Th<sub>4</sub>Si<sub>2</sub>AsSe [I4/mmm] by r2SCAN+rVV10 → real part of the dielectric function at 633 nm 5.6, ε″(633 nm) 12
La<sub>4</sub>YAg<sub>5</sub> [P4/mmm] by r2SCAN → formation energy from the elements -0.27 eV/atom
RuTa<sub>2</sub>O<sub>7</sub>F [Cmmm] by r2SCAN → mean Ru spin moment together with the spin it induces in its surroundings 2.31 Bohr magnetons
C7H7LaN2O8 [P-1] by r2SCAN+rVV10 shifted to the HSE06 gap → refractive index n at 44° from [100] (λ = 589 nm) 1.56, RI at 589 nm (vibration direction 56° from b) 1.77, n (λ = 589 nm, E at 48° to c) 1.85
Ca<sub>2</sub>MgPt<sub>2</sub>Sn<sub>3</sub> [Cm] by r2SCAN → elastic constant C<sub>11</sub> 111 GPa, elastic constant C<sub>12</sub> 45.6 GPa, elastic constant C<sub>13</sub> 43.5 GPa, elastic constant C<sub>22</sub> 130 GPa, elastic constant C<sub>23</sub> 74.7 GPa, elastic constant C<sub>33</sub> 105 GPa
Nowotny chimney-ladder Tc<sub>4</sub>Si<sub>7</sub> by r2SCAN shifted to the HSE06 gap → refractive index in the long-wavelength limit 4.25, electronic dielectric constant 18.1, refractive index at a wavelength of 589 nm 5.81, long-wavelength Δn 0.340, Δn at 589 nm 0.494, direct absorption edge (α = 1 μm⁻¹) 1.87 eV
Fe<sub>2</sub>WAl [P4/mmm] by r2SCAN → product of resistivity and electron mean free path along the least favourable axis 27.9 ×10⁻¹⁶ Ω m²
KNaReH<sub>9</sub> [Pnma] by r2SCAN → elastic constant C<sub>44</sub> 16.3 GPa, elastic constant C<sub>55</sub> 12.6 GPa, elastic constant C<sub>66</sub> 15.1 GPa
Sc<sub>4</sub>Ir<sub>2</sub>CuZn [R-3m] by r2SCAN → bulk modulus B<sub>0</sub> 131 GPa
2H-silver gallium oxide by r2SCAN → O-site V<sub>zz</sub> 2.62 ×10²¹ V/m², (V<sub>xx</sub> − V<sub>yy</sub>)/V<sub>zz</sub> at the O site 0.00, O NQCC (absolute value) 1.62 MHz, frequency of the uppermost O NQR line 0.487 MHz
AgNi<sub>2</sub>RuO<sub>6</sub> [R3] by r2SCAN+U → hole effective mass in the ab plane 1.9 m₀, m<sub>h</sub>* (∥ c) 1.5 m₀
La<sub>2</sub>Pd<sub>4</sub>SbAs<sub>3</sub> [P-4m2] by r2SCAN → Fermi-level DOS including spin-orbit effects 0.45 per eV per atom